Simulation summary

| Crystal | System | Theory | Remark | C_Q (e²qQ/h) of ¹⁷O [MHz] | Electric-field-gradient (EFG) asymmetry η |
|---|---|---|---|---|---|
| InGaZnO₄ with an amorphous structure | O atom (bonded to 2 In and 1 Ga; 3.59 Å from the defect) at an O vacancy holding two H (charge 0; as two H on metals; the missing O was bonded to 2 In and 1 Zn; nearest metals In at 2.0 Å, In at 2.4 Å, Zn at 3.2 Å, Ga at 3.3 Å and Ga at 3.6 Å) | r2SCAN meta-GGA | such values missed their lab check; a learned potential made the glass | 5.61 | 0.83 |
| amorphous 1:1:4 indium-gallium-zinc oxide | O atom (bonded to 1 In and 2 Zn; 3.91 Å from the defect) at interstitial H (charge -1; as a hydroxyl; nearest metals Zn at 2.3 Å, In at 2.6 Å, Ga at 2.7 Å, In at 2.8 Å and Ga at 2.8 Å) | r2SCAN meta-GGA | such values missed their lab check; a learned potential made the glass; it may ionize in a larger cell; metals trap two of the electrons, and in HSE06 such forms are almost never as stable as charge +1 | 4.92 | 0.28 |